Computed values

Crystal, Symmetry, System, lab value, Functional, Remark, Formation energy [eV per atom]
C3 Mo1 Si1 Zr1, "P3m1, trigonal", -, -, GGA-PBEsol, -, 0.14
Ge1 Mg1 O4 Zn2, "I-42m, tetragonal", -, -, GGA-PBEsol, -, -1.55
Cd1 Hg1 O1 Te1, "P-4, tetragonal", -, -, MACE-MPA-0+D3(BJ) (machine-learned potential), -, -0.46
V2P, Pnma, -, -, GGA-PBEsol, -, -0.86
Po3 Sb2, "R-3m, rhombohedral", -, -, rev-vdW-DF2, -, -0.05
GdCr2Ge2, I4/mmm, -, -, HSE06, -, -0.54
Ge5 In2, "R-3m, rhombohedral", -, -, HSE06, doubtful: it includes the strain energy of another functional's geometry, 0.37
Cd1 Pb2 Sn1 Te4, "Cccm, orthorhombic", -, -, AM05, doubtful: it includes the strain energy of another functional's geometry, -0.33
As2 Ba1 Ca1 Hg2, "P-3m1, trigonal", -, -, PET-OMAD-S (machine-learned potential), -, -0.67
Ni2CuAl5, Imm2, -, -, GGA-PBEsol, -, -0.26
Cu2 In3 Si2, "C2/m, monoclinic", -, -, PET-MAD-S 1.6 (machine-learned potential), -, 0.24
Pt1 Sn1 Te4, "Imma, orthorhombic", -, -, GGA-PBEsol, -, -0.21
Ni1 Si3 Ti1, "Cmmm, orthorhombic", -, -, r²SCAN, -, -0.42
TiIr, Pm-3m, -, -, vdW-DF3-opt1, -, -0.80
Pb1 S2 Se2 W1, "P-3m1, trigonal", -, -, SCAN, doubtful: it includes the strain energy of another functional's geometry, -0.04
Br6 K2 Li1 Sc1, "P4/mcc, tetragonal", -, -, r²SCAN, -, -2.03
Bi2 Ga1 Hf3 Zr3, "P-62m, hexagonal", -, -, GGA-PBEsol, -, -0.45
Ir3 Pd5, "P4/mmm, tetragonal", -, -, HSE06, doubtful: it includes the strain energy of another functional's geometry, 0.16
As3 Bi1 Ga1 In3, "Cm, monoclinic", -, -, LDA, -, -0.12
cadmium selenide (CdSe), "P63/mmc, hexagonal", C2/m before relaxation, "CdSe (α, P63mc): formation enthalpy = -142 kJ/mol (298.15 K, third-law evaluation of vapour pressures, Knudsen torsion effusion)", MACE-MPA-0 (machine-learned potential), doubtful: it includes the strain energy of another functional's geometry, -0.52
Y2PtAuGa4Al8, I4/mmm, -, -, r²SCAN, -, -0.60
Cu2 Mn1 O6 Te1, "R3, rhombohedral", -, -, MS-PBEl, doubtful: it includes the strain energy of another functional's geometry, -0.84
NbW4Mo, C2/m, -, -, HSE06, -, -0.06
Ga1 Li2 Rh1 Sc4, "R-3m, rhombohedral", -, -, MACE-MPA-0 (machine-learned potential), -, -0.45